Within PBEsol, ordered W0.5Mo0.5O3 (space group Imma, no. 74) is found to have a calculated smallest valence-to-conduction band gap at the same k-point of 0.167 eV.

ordered In0.5Ga0.5N (space group P-4m2, no. 115) (+4.5% uniaxial deformation along [001]) was studied in SevenNet-l3i5 (machine-learned potential), where its lowest optical-branch frequency at the BZ center (negative for an imaginary mode) equals 140.7 cm⁻¹.